Simulation summary

rhombohedral MgPd4Sn2Sr (R-3m, #166), (11-20) surface plane, 6.8 Å thick by r2SCAN+D3(BJ)-ATM -> workfunction 3.92 eV
SrMg5In6, (010) film, about 7 Å thick ({110} on the underlying tetragonal axes), with Al for the outermost In by MGGAC -> workfunction 3.78 eV
tetragonal MgRh2Zn2 (P4/mbm, #127), (100) surface plane, 10.3 Å thick by HSE06 -> workfunction 4.05 eV
Ti6N5 (C2/m), (110) surface, 4.3 Å film by r²SCAN -> workfunction 3.35 eV
trigonal Mn2O6Zn (P-31m, #162), (10-10) surface plane, 12.4 Å thick by r²SCAN -> workfunction 7.46 eV
tetragonal Ge2NpPd2 (I4/mmm, #139), (100) surface plane, 6.2 Å thick by LDA -> workfunction 4.31 eV
tetragonal PdRh2 (I4/mmm, #139), (100) surface plane, 8.1 Å thick by BLYP -> workfunction 4.46 eV
Ti6Al2C (Fm-3m), (111) surface, 14.1 Å film by LDA (remark: doubtful) -> workfunction 4.45 eV
AsCSb2Zr4, (11-20) thin film, ~7 Å thick, outermost Sb replaced by Sn by HSE06 -> workfunction 3.81 eV
cubic MnTiW2 (F-43m, #216), (110) surface plane, 6.5 Å thick by r²SCAN (remark: doubtful) -> workfunction 4.71 eV
rhombohedral C4MoTi2V (R3m, #160), (11-20) surface plane, 4.5 Å thick by HSE12s -> workfunction 4.18 eV
tetragonal Nb2ScSi2 (P4/mbm, #127), (100) surface plane, 6.9 Å thick by BEEF-vdW -> workfunction 4.11 eV
CsReCl6 (R-3), (11-20) surface, 14.0 Å film by LDA -> workfunction 6.07 eV
CoTi2S4 (C2/m), (001) surface, 10.2 Å film by r²SCAN -> workfunction 5.10 eV
orthorhombic Ru2Ta3W (Imma, #74), (001) surface plane, 20.1 Å thick by HSE06 -> workfunction 4.87 eV
Nb2Pt2SeS3Te4, sheet by PBEsol (remark: doubtful) -> workfunction 4.47 eV
tetragonal As2LaNi (P4/nmm, #129), (100) surface plane, 9.9 Å thick by HSE12 -> workfunction 3.89 eV
trigonal Au5CuSn6 (P-31m, #162), (11-20) surface plane, 3.7 Å thick by optPBE-vdW -> workfunction 4.47 eV
MnRh2Al (Fm-3m), (110) surface, 4.2 Å film by optB86b-vdW -> workfunction 4.86 eV
tetragonal In2IrO6 (P4_2/mnm, #136), (001) surface plane, 9.8 Å thick by LDA (remark: doubtful) -> workfunction 5.03 eV
Pt2Cu13 (P-1), (100) surface, 10.6 Å film by HISS -> workfunction 4.41 eV
orthorhombic Al3Zr2 (Fdd2, #43), (100) surface plane, 11.9 Å thick by r2SCAN+rVV10 -> workfunction 3.90 eV
hexagonal Be2Hf (P6/mmm, #191), (11-20) surface plane, 7.5 Å thick by PBEsol -> workfunction 4.35 eV
Ir8Pd (I4/mmm), (110) surface, 11.5 Å film by PBEsol -> workfunction 5.68 eV
monoclinic CLa4Se3 (P2/c, #13), (110) surface plane, 10.7 Å thick by BLYP -> workfunction 2.00 eV
orthorhombic CaGa3Ru2 (Cmcm, #63), (110) surface plane, 18.1 Å thick by r2SCAN+SOC -> workfunction 3.84 eV
tetragonal AuPdSc2 (P4/mmm, #123), (110) surface plane, 9.4 Å thick by HISS -> workfunction 3.53 eV
monoclinic CuLaPdSn2 (P2_1/m, #11), (010) surface plane, 8.9 Å thick by r²SCAN -> workfunction 4.08 eV
rhombohedral BiMg3Y4 (R-3m, #166), (11-20) surface plane, 13.3 Å thick by HSE12s -> workfunction 3.64 eV
tetragonal Ag5Ti2 (I4/mmm, #139), (110) surface plane, 10.2 Å thick by HSE06 -> workfunction 3.84 eV
SrAg2Zn (R-3m), (11-20) surface, 9.1 Å film by BEEF-vdW -> workfunction 3.67 eV
rhombohedral C4CrNb2Zr (R3m, #160), (11-20) surface plane, 4.7 Å thick by r²SCAN (remark: doubtful) -> workfunction 3.91 eV